Calculated properties

Crystal  Symmetry  System  Theory  DOS within ~0.2 eV of EF [states/eV per atom]
FeSi  -  (110) film, about 14 Å thick  PBEsol+SOC  0.398
Rh2Ir7  P-31m, #162  (11-20)-oriented surface, 4.7 Å thick  r²SCAN  1.433